First-principles data

[optB86b-vdW] 1T-RhTe₂ in P3̄m1, #164: E_form = -0.38 eV atom⁻¹
[vdW-DF3-opt2] ClN₂Nd₃ in P6₃/mmc, #194: E_form = -1.71 eV atom⁻¹
[rev-vdW-DF2] Cl₂Li₅N in R3̄m, #166: E_form = -1.25 eV atom⁻¹
[DFT-r2SCAN] Cd2ZnSe2S in Cmc21: E_form = -0.81 eV atom⁻¹
[DFT-r2SCAN] CaF₇TlZr in Cmcm, #63: E_form = -3.72 eV atom⁻¹
[r2SCAN+rVV10] MgAg3Sn in Cmcm: E_form = -0.07 eV atom⁻¹
[optB86b-vdW] AlSiCN in P3m1: E_form = -0.88 eV atom⁻¹
[DFT-r2SCAN] sulvanite-type Cu₃TaTe₄: E_form = -0.33 eV atom⁻¹